CaBi2HfO6 (R3) was studied in DFT (PBEsol), where its volume per atom equals 15 Å³/atom.

Within DFT (PBEsol), intermetallic Ba<sub>2</sub>In (P-62m, no. 189) is found to have a volume per atom of 43 Å³/atom.

Within r2SCAN+rVV10, the calcium manganese chloride Ca<sub>2</sub>MnCl<sub>6</sub> (R-3, no. 148) is found to have a volume per atom of 26 Å³/atom.

Within r2SCAN meta-GGA, intermetallic CuAu<sub>5</sub>In<sub>2</sub> (Pmm2, no. 25) is found to have a volume per atom of 18 Å³/atom.